First-principles data

Formula	Symmetry	Case	Method	Remark	Result
trigonal ZrMo₂SiC₄	P3m1	(112̄0) facet, 3.4-Å-thick slab	HISS+SOC	doubtful	calculated E_gap 0.24 eV
monoclinic Sn₂GeSi₃N₈	Cc	-	DFT-HSE06	-	CBM effective mass 0.39 mₑ